DFT results

- α-cristobalite SiO2(101) with a single-silanol density of 4.9 nm⁻², band of the Si-O stretch of OH bonded to Si (mixed with the bend of OH bonded to Si; motion of the slab's own bonds; 4 modes per cell) at the reacting site before the step O-H* + Hf(NEtMe)4 → O-Hf(NEtMe)3* + HNEtMe, cell area 1.6 nm²: DFT (PBEsol) (remark: such values missed their lab check in r2SCAN+rVV10) intensity-weighted average harmonic wavenumber 905 1/cm
- β-Si3N4(0001) with surface densities of 6.0 nm⁻² for NH2 and 6.0 nm⁻² for NH, band of the N-H stretch of hydrogen-bonded NH2 bonded to two Si (the lower in wavenumber of 2 such; one mode per cell) at the reacting site after the step N-H* + MoCl5 → N-MoCl4* + HCl, cell area 1.5 nm²: rev-vdW-DF2 (remark: such values missed their lab check in r2SCAN+rVV10; the product may have lower forms) harmonic wavenumber 2761 1/cm
- monoclinic hafnium oxide, complex formed by Si replacing Hf and Al replacing Hf, charge -1, C1 symmetry, local vibrational mode: the 3rd highest of 3: r2SCAN meta-GGA (remark: its lab check passed, but had no case like this; may lie within the host's longitudinal optical band) harmonic wavenumber 856 1/cm, harmonic frequency with the defect's ²⁸Si replaced by ³⁰Si 848 1/cm
- diamond cubic silicon, complex formed by an O interstitial defect and a N interstitial defect, charge -1, Cs symmetry, local vibrational mode: the 2nd highest of 5: HSE06 at r²SCAN's lattice vibrational wavenumber in the harmonic approximation using a cell with 64 sites and a single k point 980 1/cm
- clean Si0.75Ge0.25(001)-2×1, band of the antisymmetric deformation of SiH3 bonded to Si (2 modes per cell) at the reacting site after the step SiH4(g) → SiH3* + H* (at the two atoms of one dimer (bare Si and bare Si)), cell area 2.4 nm²: r²SCAN+rVV10 (remark: the product may have lower forms) intensity-weighted average harmonic wavenumber 933 1/cm, harmonic frequency with H replaced by D 669 1/cm
- (2×1)-reconstructed Ge(100) surface with each dimer capped by one SH and one H and all SH on the same side of the row, band of the Ge-S stretch of SH bonded to Ge (mixed with the motion of the slab's own bonds; 4 modes per cell), cell area 1.3 nm²: rev-vdW-DF2 intensity-weighted average harmonic wavenumber 362 1/cm
- wurtzite gallium nitride, complex formed by a H interstitial defect and Al replacing Ga, charge +1, Cs symmetry, local vibrational mode: the 2nd highest of 6: r2SCAN meta-GGA (remark: may lie within the host's longitudinal optical band) harmonic wavenumber 758 1/cm, wavenumber ν̃ in the harmonic approximation for ²H on the defect's H site 754 1/cm, harmonic LVM frequency with N-15 instead of N-14 at one site close to the defect 753 1/cm
- gaseous AsH(OH)⁺, singlet, cation of: hydrido(hydroxo)arsenic: ωB97X-D3(BJ) harmonic frequency ω_1 (of 6 modes, lowest first) 779 1/cm, harmonic frequency ω_2 (of 6 modes, lowest first) 838 1/cm, harmonic frequency ω_3 (of 6 modes, lowest first) 887 1/cm, harmonic frequency ω_4 (of 6 modes, lowest first) 1030 1/cm, harmonic frequency ω_5 (of 6 modes, lowest first) 2270 1/cm, harmonic frequency ω_6 (of 6 modes, lowest first) 3734 1/cm
- AlN(10-10) with 1 ML NH2 atop surface Al and 1 ML H atop surface N (one per site), band of the bend of NH bonded to three Al (the highest in wavenumber of 4 such; one mode per cell) at the reacting site after the step N-H* + SiMe3(NMe2) → N-SiMe3* + HNMe2, cell area 0.9 nm²: rev-vdW-DF2 (remark: the product may have lower forms) harmonic wavenumber 1033 1/cm
- hydroxylated α-Al2O3(0001) slab bearing 15.3 bridging OH per square nanometer of surface, band of the O-H stretch of hydrogen-bonded OH bonded to two Al and Hf (2 modes per cell) at the reacting site before the step O-HfCl3* + H2O → O-HfCl2(OH)* + HCl (earlier: HfCl4 binds at O-H and loses Cl as HCl), cell area 1.4 nm²: rev-vdW-DF2 (remark: such values missed their lab check in r2SCAN+rVV10) intensity-weighted average harmonic wavenumber 3209 1/cm
- hydroxylated w-ZnO(0001) with a bridging OH density of 5.6 nm⁻², band of the skeletal bend at Mo bonded to Cl and four O (mixed with the Zn-O stretch of OH bonded to Mo and Zn; the lower in wavenumber of 2 such; one mode per cell) at the reacting site after the step O-H* + MoO2Cl2 → O-MoO2Cl* + HCl, cell area 1.1 nm²: rev-vdW-DF2 (remark: such values missed their lab check in r2SCAN+rVV10; the slab has an unscreened polarization field; the product may have lower forms) harmonic wavenumber 336 1/cm
- monoclinic zirconia [P21/c], complex formed by a H interstitial defect and La replacing Zr, charge 0, C1 symmetry, local vibrational mode: the 2nd highest of 2, a bend or wag of H across its bond to O: PBEsol at r²SCAN's lattice (remark: the structure may be metastable in r2SCAN) harmonic wavenumber 1066 1/cm
- H-covered 3C-SiC(001)-2×1, gain peak (mostly the Si-H stretch of SiH bonded to two C and Si) in the infrared difference spectrum (after less before, reacting groups only, field normal to the surface, 20 cm-1 line width) of the step CH3(g) + H* → CH4(g) (at a surface Si atom), cell area 1.5 nm²: r²SCAN+rVV10 (remark: the product may have lower forms) harmonic wavenumber 2169 1/cm
- gaseous PtOF⁺, triplet, cation of: fluorooxoplatinum: ωB97X-D3(BJ) harmonic frequency ω_1 (of 3 modes, lowest first) 105 1/cm, harmonic frequency ω_2 (of 3 modes, lowest first) 729 1/cm, harmonic frequency ω_3 (of 3 modes, lowest first) 954 1/cm
- gaseous ZnFCl⁻, doublet, anion of: chlorofluorozinc: ωB97X-D3(BJ) harmonic frequency ω_1 (of 3 modes, lowest first) 124 1/cm, harmonic frequency ω_2 (of 3 modes, lowest first) 280 1/cm, harmonic frequency ω_3 (of 3 modes, lowest first) 486 1/cm
- c-indium oxide, complex formed by C replacing O and Al replacing In, charge +2, C1 symmetry, local vibrational mode: the highest of 7: r2SCAN meta-GGA (remark: its lab check passed, but had no case like this; the structure may be metastable in r2SCAN) harmonic wavenumber 1398 1/cm, harmonic wavenumber ν̃ with the defect's carbon-12 atom replaced by carbon-13 1364 1/cm
- gaseous SnHBr2⁻, singlet, anion of: dibromohydridotin: ωB97X-D3(BJ) harmonic frequency ω_1 (of 6 modes, lowest first) 66 1/cm, harmonic frequency ω_2 (of 6 modes, lowest first) 196 1/cm, harmonic frequency ω_3 (of 6 modes, lowest first) 208 1/cm, harmonic frequency ω_4 (of 6 modes, lowest first) 547 1/cm, harmonic frequency ω_5 (of 6 modes, lowest first) 557 1/cm, harmonic frequency ω_6 (of 6 modes, lowest first) 1663 1/cm